{"compound": "Hf2AlCuO6", "space_group": "R3", "method": "DFT-PBE", "shear modulus (Hill average) [GPa]": 62.86, "Young's modulus (Hill average) [GPa]": 167.8, "elastic constant C11 [GPa]": 296.6, "elastic constant C12 [GPa]": 173.5, "elastic constant C13 [GPa]": 95.27, "elastic constant C33 [GPa]": 234.8}